Within r2SCAN, tetragonal NdCo2Si2 in I4/mmm, No. 139 is found to have a position of the reflectivity dip of 440 nm and a minimum reflectance of the dip of 37 %.

Within r2SCAN+rVV10, orthorhombic Ca5Bi2As in Pnma, No. 62 is found to have an abs(C_Q) for As of 40.2 MHz and a highest-frequency As NQR line of 20.1 MHz.

CsPbInBr4 in I4mm was studied in r2SCAN+rVV10, where its calculated smallest direct gap equals 2.52 eV and its calculated E_g (with SOC) equals 1.60 eV.

monoclinic Eu2Ge2Se5 in P21/c, No. 14 was studied in r2SCAN+rVV10, where its n(Se 4p) per atom summed over filled states equals 4.5 and its centroid of the occupied Se 4p PDOS (E_VBM = 0) equals -3.58 eV.